Simulation summary

pentatungsten trisilicide (I4/mcm, No. 140), off-center Cl_W, W 4b site by PBEsol + defect scattering theory (remark: not checked against measurements; spin-orbit coupling would change it) -> direction-averaged residual resistivity per atomic percent in the dilute limit 58.6 μΩ cm per at.%
amorphous indium-gallium oxide (1:5 In:Ga), O atom (bonded to 1 In and 2 Ga; 3.27 Å from the defect) at an O vacancy holding one H (charge -1; as H on metal; the missing O was bonded to 3 Ga; nearest metals Ga at 1.6 Å, In at 1.8 Å, Ga at 2.1 Å, Ga at 3.1 Å and Ga at 3.4 Å) by r2SCAN (remark: such values missed their lab check; a learned potential made the glass; metals trap two of the electrons, and in HSE06 such forms are almost never as stable as charge +1) -> electric quadrupole coupling constant C_Q of the O-17 nucleus 4.92 MHz, η_Q 0.70
lead zirconate titanate 50/50 (R3m, No. 160), W-on-Zr substitution by DD-RSH-CAM (remark: spin-orbit coupling matters here, and is left out; less sure for a partly filled d or f shell) -> transition level ε(2+/+) measured from the VBM 3.15 eV, transition level ε(2+/+) measured down from the CBM 1.24 eV, transition level ε(+/0) measured from the VBM 3.43 eV, transition level ε(+/0) measured down from the CBM 0.96 eV
isolated Mo(ads) on biaxially strained Cu(110) (ε = −3%, compressive) by RPBE (remark: the same calculation in r2SCAN+rVV10 missed its lab check on metal adatoms; the adatom is metastable, as it's lower once it enters or rearranges the surface; the adatom is partly embedded, or the surface buckles under it) -> E_ad, free-atom reference (negative for exothermic adsorption) -2.739 eV
I_2 stacking fault on the (0001) plane of a chemically disordered hcp Ru0.833Rh0.167 alloy, segregation-free by r2SCAN (remark: rough) -> expansion normal to the fault plane 0.07 Å
adsorbed CHNH2 on Si-terminated NiSi2(111) by optB88-vdW//rev-vdW-DF2 (remark: the same calculation in rev-vdW-DF2 missed its lab check) -> formation energy relative to CH4(g), NH3(g) and H2(g) 1.45 eV
wurtzite GaN with B on 4.17% of the cation sites, (0001) film at -3% biaxial strain, one quasi-random Ga46B2N48 cell, uniform polarization reversal through the layered hexagonal structure by r2SCAN+rVV10 (remark: not checked against measurements) -> activation barrier for ferroelectric switching 645.8 meV per formula unit, energy of the switched state referenced to the as-built state, dopants staying on the same sites 0.0 meV per formula unit
the gas-phase dissociative ionization e⁻ + AlF(NH2)2 → AlF(NH2) + NH2⁺ + 2 e⁻ by ωB97M-V//ωB97X-D3(BJ) (remark: not checked against measurements) -> thermochemical threshold at 0 K 15.79 eV
zircon-type ZrSiO4, N-on-O substitution, charge 0, spin 1/2, about Cs symmetry, nucleus: Zr with 7 O at 2.13 to 2.33 Å and 1 N at 2.28 Å, 2.28 Å from the atom with the most spin by PBEsol on HSE06 geometries (remark: the isotropic part is numerically unsure by about 3 MHz; the isotropic part lacks core polarization) -> isotropic component of the ⁹¹Zr hyperfine tensor 8.60 MHz
the reaction CH2CHCHCH2* → CH2CHCCH2* + H* on Rh(111) by harmonic transition-state theory on RPBE//rev-vdW-DF2 -> log₁₀ of the forward rate constant k_f (s⁻¹) at 200 °C 8.2, log₁₀ of the forward rate constant k_f (s⁻¹) at 300 °C 9.0, log₁₀ of the forward rate constant k_f (s⁻¹) at 400 °C 9.6, log10 of the site-normalized backward rate constant in s⁻¹ at unit coverages, 300 °C 8.7, log10 of the reaction probability per gas-surface collision at 300 °C -0.8
hydroxylated α-Al2O3(0001) termination with 15.3 μ-OH/nm², surface Al atom (bonded to 5 O; 1.4 Å below the adsorbate-free surface's top heavy atom) beside intact adsorbed WF6, adsorbed at an areal density of 0.73/nm² by HSE06 ΔSCF on r2SCAN+rVV10 geometries (remark: its lab check passed, but had no case like this; a bond of the surface opens) -> Al 2p3/2 CLS relative to the substrate component 0.52 eV
gas-phase reaction HfCl4 + cyclo[OSiH2OSiH2] → Hf(OSiH2OSiH2Cl)Cl3, second reactant: a molecular model of a siloxane ring of two Si; surface modeled: silica by ωB97X-D3(BJ) (remark: the new group bends back onto the metal, which a surface may not allow) -> 298 K reaction entropy at 1 bar -135.3 J/(mol K), change in zero-point energy on reaction 3.7 kJ/mol
diamond-cubic germanium (Fd-3m, No. 227), substitutional Cu dopant, spin magnetic moments of 2 and 1 μB in charge states -1 and -2, respectively by DD-r2SCAN (remark: the spin is unsure; depends on the cell's size) -> total mass-weighted distortion ΔQ (-1/-2) 1.89 amu^½ Å, largest atomic displacement between the -1 and -2 charge states 0.07 Å
aqueous reaction H11N5Si3 (SMILES N[Si]1(N)N[SiH2]N[SiH2]N1) + H2O → Si(OH)(NH2)2(NHSiH2NHSiH2NH2), 1 M undissociated species in pure water, implicit solvent only by ωB97M-V/SMD//B3LYP-D4 (remark: checked against only a few measurements) -> ΔG of reaction (25 °C) -29.6 kJ/mol, change in electronic energy on reaction -65.0 kJ/mol
polar orthorhombic (Pca21) Hf0.25Zr0.75O2 with Ce on 6.25% of the cation sites, stress-free, one quasi-random Zr23Hf7Ce2O64 cell, single domain, axis 1 the long one and 3 along the polarization as counted from fluorite by r2SCAN+rVV10 (remark: not checked against measurements) -> piezoelectric stress constant e33 -1.71 C/m2, piezoelectric stress constant e31 -1.61 C/m2, piezoelectric stress constant e32 -1.81 C/m2, piezoelectric stress constant e15 -0.21 C/m2, piezoelectric stress constant e24 0.70 C/m2
amorphous In-Zn oxide (In:Zn = 1:3), Zn atom (bonded to 4 O; 3.51 Å from the defect) at interstitial H (charge -1; as H on metal; nearest metals Zn at 1.7 Å, Zn at 1.7 Å, Zn at 2.5 Å, Zn at 2.7 Å and Zn at 2.8 Å) by LAK on r2SCAN geometries (remark: such values missed their lab check; a learned potential made the glass; usually not the lowest form at this charge) -> C_Q(⁶⁷Zn) -12.2 MHz
a-HfO2 with a surface OH coverage of 6.7 per nm², reaction O-H* + Hf(NEtMe)4 → O-Hf(NEtMe)3* + HNEtMe (Hf(NEtMe)4 = tetrakis(ethylmethylamido)hafnium) at a full inhibitor layer of butylphosphonic acid (bound by BuPO3H2 + OH* → PC4H10O3* + H2O; 3.3 per nm²), 1.19 nm² supercell, gas pressure 10 Pa by transition-state theory on r2SCAN+rVV10 (remark: not checked against measurements; a structure isn't fully relaxed; from a constrained structure, not a true saddle; one patch of a glass that a learned potential made; other bonds change too; with estimated vibrations) -> log10 of the forward prefactor in s⁻¹ at 250 °C, with the adsorbed state as the initial state 9.4, decadic logarithm of the rate coefficient in s⁻¹ for reaction out of the adsorbed state at 250 °C -31.5
fluorine-passivated Si(100)-2×1 surface with a single F on every dimer atom, C atom (bonded to 3 H and N; one of 2 alike) of intact adsorbed SiMe3(NMe2), adsorbed at an areal density of 0.85/nm² by r2SCAN ΔSCF on r2SCAN+rVV10 geometries (remark: its lab check passed, but had no case like this) -> E_B(C 1s) (adsorbate-free surface E_vac = 0, calibrated to one experimental line) 292.08 eV
reaction PH2(OH)(g) + e⁻ → PH(OH)⁺(g) + H⁻(g) + e⁻ by ωB97M-V//ωB97X-D3(BJ) (remark: not checked against measurements) -> thermochemical threshold at 0 K 10.69 eV
dissociation of adsorbed CH3N into adsorbed CH3 and N on Si/Ti-terminated C54 TiSi2(131) (a < b < c setting) by harmonic transition-state theory on r2SCAN+rVV10//rev-vdW-DF2 (remark: the same calculation in rev-vdW-DF2 missed its lab check on barriers) -> log₁₀ of the forward rate constant k_f (s⁻¹) at 200 °C -3.1, log₁₀ of the forward rate constant k_f (s⁻¹) at 300 °C -0.2, log₁₀ of the forward rate constant k_f (s⁻¹) at 400 °C 1.9, log10 of the site-normalized backward rate constant in s⁻¹ at unit coverages, 300 °C -3.2
gaseous CoOF2, name: difluorooxocobalt by binary-encounter-Bethe (BEB) theory on Hartree-Fock orbitals with an ωB97M-V threshold (remark: not checked against measurements; its ionization threshold is unsure; Hartree-Fock's electronic state may differ from DFT's) -> total electron-impact ionization cross section at 15 eV 0.0559 Å², total electron-impact ionization cross section at 20 eV 0.579 Å², total electron-impact ionization cross section at 30 eV 2.19 Å², total electron-impact ionization cross section at 50 eV 4.11 Å², total electron-impact ionization cross section at 70 eV 5.00 Å², total electron-impact ionization cross section at 100 eV 5.50 Å²
clean Ir(111) surface, B atom (in BH; bonded to H, and to 3 Ir of the surface) of reacted BH3 (split into BH (on Ir) and 2 × H (on Ir)), adsorbed at an areal density of 0.98/nm² by r2SCAN ΔSCF on r2SCAN+rVV10 geometries (remark: its lab check passed, but had no case like this; other products may be lower) -> B 1s BE (vs. E_F, one-point calibration to experiment) 188.43 eV
an adlayer of CH3O on Si-terminated PtSi(011) (axes b < a < c), 1.58 nm² cell by r2SCAN+rVV10//rev-vdW-DF2 (remark: not checked against measurements; the surface itself rearranges) -> adlayer energy of formation normalized per adsorbate, 5.7 adsorbates per nm², reference gases CH4, H2O and H2 -0.47 eV, adlayer energy of formation normalized per adsorbate, 6.3 adsorbates per nm², reference gases CH4, H2O and H2 -0.33 eV
hydroxylated ZrO2(-111) in the monoclinic phase, with 4.5 bridging OH/nm², reaction O-H* + RuCpEt(CO)2 → O-Ru(C5H5)(CO)2* + C2H6 (RuCpEt(CO)2 = dicarbonyl(cyclopentadienyl)(ethyl)ruthenium), 1.33 nm² supercell by HSE06-D3(BJ)//r2SCAN+rVV10 (remark: r2SCAN+rVV10 missed its lab check on barriers; the saddle may be that of another motion) -> activation energy from the adsorbed state 1.80 eV, energy of the transition state with respect to the separated reactants 0.75 eV
reaction H2O + Si(OH)3(OAl(OH)2(H2O)) → Si(OH)4 + Al(OH)3(H2O) in aqueous solution, 1 M undissociated species in pure water, implicit solvent only by LC-ωPBE-D3(BJ)/SMD//B3LYP-D4 (remark: checked against only a few measurements) -> ΔG of reaction (25 °C) 17.9 kJ/mol
gas-phase reaction Mo(NtBu)2(OEt)2 → Mo(NtBu)2(OEt) + OEt by a collision-limit estimate on r2SCAN-D4//PBE0-D3(BJ) (remark: not checked against measurements) -> maximum possible log10 k∞ at 200 °C, k∞ in s⁻¹ -20.0, maximum possible log10 k∞ at 300 °C, k∞ in s⁻¹ -12.8, maximum possible log10 k∞ at 400 °C, k∞ in s⁻¹ -7.7
process SiBr3(g) + e⁻ → SiBr2(g) + Br⁺(g) + 2e⁻ by ωB97M-V//ωB97X-D3(BJ) (remark: not checked against measurements) -> thermochemical threshold at 0 K 13.70 eV
gaseous RuH(OSi(OH)3)(cymene), cymene: p-cymene by ωB97X-D3(BJ) -> dipole moment 3.96 D
amorphous InGaZnO_x (In/Ga/Zn molar ratio 3/1/1), In atom (bonded to 5 O; to 6 O without the defect; 3.81 Å from the defect) at an O vacancy (charge +2; the missing O was bonded to 3 In and 1 Ga; nearest metals Ga at 2.1 Å, In at 2.5 Å, In at 2.5 Å, In at 2.7 Å and In at 3.3 Å) by HSE06 on r2SCAN geometries (remark: such values missed their lab check, which had only other elements; a learned potential made the glass) -> ¹¹⁵In quadrupolar coupling constant C_Q 245 MHz
pristine CoSi2(111) terminated by a complete Si–Co–Si triple layer, reacted B2H6 (split into B2H5 (on Co and Si) and H (on Co)), adsorbed at an areal density of 0.91/nm² by r2SCAN on r2SCAN+rVV10 geometries (remark: other products may be lower) -> surface work function in the presence of the adsorbate 4.90 eV
Ti(NH)Br2* → TiBr2* + NH* on N/Ti-terminated TiN(100) by RPBE//rev-vdW-DF2 (remark: the saddle has no imaginary mode on a rigid slab; the barrier may be too low, as DFT didn't follow the whole path) -> E_TS − E_IS, with the adsorbed reactant as initial state 2.71 eV
clean Pt(111) surface, surface Pt atom (bonded to 9 Pt, and to Hf of the adsorbate; level with the adsorbate-free surface's top heavy atom; one of 3 alike) beside the adsorbed product of the step HfCl4 → HfCl3* + Cl*, adsorbed at an areal density of 0.94/nm² by r2SCAN on r2SCAN+rVV10 geometries (remark: the program warned about the relaxation's electronic state; the product may have lower forms) -> ground-state Bader charge of Pt -0.23 e, q_Bader(Pt) with the core hole (hole charge included) -0.14 e, max–min spread in initial-state Pt 4f7/2 chemical shifts among like atoms 0.07 eV